Simulation summary

## amorphous InGaZnO4 with 6.9 OH groups/nm², N atom (bonded to 2 C and In, and to Ga of the surface; one of 2 alike) of intact adsorbed In(NMe2)3, coverage 0.86 per nm²
r²SCAN on r²SCAN+rVV10 geometries results
remark: one small patch, and a learned potential made the glass; the surface is metastable, as it has a lower form
Bader charge of N (ground state): -1.26 e
Bader charge of N (with the core hole, counting its charge): -1.20 e
adsorbate's gain of Bader electrons with the core hole (which overstates the charge transfer): 0.25

## GaP (gallium monophosphide), silicon-nitrogen pair (Si_Ga–N_P), charge -1, atom: N with 1 Si at 1.72 Å and 2 Ga at 1.95 Å, part of the defect
r2SCAN results
Bader charge of N (ground state): -1.74 e

## bare, unpassivated (100) TiN, surface N atom (bonded to 5 Ti, and to Si of the adsorbate; 0.3 Å above the adsorbate-free surface's top heavy atom) beside the adsorbed product of the step SiMe3(NHSiMe3) → SiMe3* + NHSiMe3*, coverage 0.86 per nm²
r²SCAN on r²SCAN+rVV10 geometries results
remark: the program warned about the relaxation's electronic state; the product may have lower forms
Bader charge of N (ground state): -2.09 e
Bader charge of N (with the core hole, counting its charge): -1.66 e

## bare (10-10) β-Si3N4, surface N atom (bonded to 3 Si; 2.0 Å below the adsorbate-free surface's top heavy atom) beside reacted ZrCl4 (split into Cl2Zr (on N and Si) and 2 × Cl (on Si)), coverage 0.76 per nm²
r²SCAN on r²SCAN+rVV10 geometries results
remark: other products may be lower
Bader charge of N (ground state): -2.30 e
Bader charge of N (with the core hole, counting its charge): -1.73 e

## hydroxylated (0001) surface of α-Al2O3 with OH coverages of 5.1 nm⁻² (terminal) and 5.1 nm⁻² (bridging), N atom (in C9H24HfN3; bonded to 2 C and Hf; one of 3 alike) of the adsorbed product of the step O-H* + Hf(NEtMe)4 → O-Hf(NEtMe)3* + HNEtMe, coverage 0.73 per nm²
r²SCAN on r²SCAN+rVV10 geometries results
remark: the product may have lower forms
Bader charge of N (ground state): -1.30 e
Bader charge of N (with the core hole, counting its charge): -1.21 e
adsorbate's gain of Bader electrons with the core hole (which overstates the charge transfer): 0.10
range of the initial-state N 1s shifts over the like atoms (highest less lowest): 0.22 eV

## single N atom inserted into amorphous Ti35Al15N50, in one cell, at the most stable site, with nearby atoms Al 1.98, Al 2.01, Ti 2.13, Ti 2.38, Ti 2.46, Ti 2.69, Ti 2.70 Å away
r2SCAN results
remark: a learned potential made the glass
Bader charge of N: -2.05 e
rough partial volume of N: -0.1 Å³
largest displacement of a host atom (one of Al): 0.74 Å

## AlN (aluminium nitride), hydrogen-zirconium pair (H_i–Zr_Al), charge 0, atom: N with 4 Al at 1.91 to 1.95 Å and 1 Zr at 2.92 Å, 2.9 Å from the defect
r2SCAN results
Bader charge of N (ground state): -2.39 e
change in the Bader charge of N (from the perfect crystal): 0.01 e

## bare anatase TiO2(101), N atom (bonded to H and 2 C; donating an H bond to O) of intact adsorbed pyrrole, coverage 0.86 per nm²
r²SCAN on r²SCAN+rVV10 geometries results
Bader charge of N (ground state): -1.37 e
Bader charge of N (with the core hole, counting its charge): -1.26 e
adsorbate's gain of Bader electrons with the core hole (which overstates the charge transfer): 0.13

## wurtzite GaN [P63mc], Li on Ga's site next to interstitial H, charge -1
r2SCAN results
Bader charge of N (one atom 1.9 Å from the defect's centre): -1.49 e
Bader charge of N (mean over 3 atoms 2.1 Å from the defect's centre): -1.67 e
Bader charge of Ga (mean over 3 atoms 3.1 Å from the defect's centre): 1.62 e
Bader charge of Ga (mean over 5 atoms 3.2 Å from the defect's centre): 1.61 e
Bader charge of Ga (mean over 3 atoms 3.4 Å from the defect's centre): 1.59 e
Bader charge of N (one atom 3.4 Å from the defect's centre): -1.63 e

## (101) face of alpha-cristobalite SiO2 with 2.4 O-bound trimethylsilyl groups and 2.4 OH groups per square nanometre, N atom (in a molecule with no bond to the surface; bonded to 2 H and N) of intact adsorbed N2H4, coverage 0.61 per nm²
r²SCAN on r²SCAN+rVV10 geometries results
remark: one of several forms of this termination
Bader charge of N (ground state): -0.80 e
Bader charge of N (with the core hole, counting its charge): -0.88 e
adsorbate's gain of Bader electrons with the core hole (which overstates the charge transfer): 0.13

## chlorine-passivated Si(100)-2×1 surface with a single Cl on every dimer atom, N atom (in C6H18AlN3; bonded to 2 C and Al; one of 2 alike) of reacted Al(NMe2)3 (turned into C6H18AlClN3 (with Cl from the slab, on Si)), coverage 0.85 per nm²
r²SCAN on r²SCAN+rVV10 geometries results
remark: other products may be lower
Bader charge of N (ground state): -1.51 e
Bader charge of N (with the core hole, counting its charge): -1.30 e
adsorbate's gain of Bader electrons with the core hole (which overstates the charge transfer): 0.15
range of the initial-state N 1s shifts over the like atoms (highest less lowest): 0.06 eV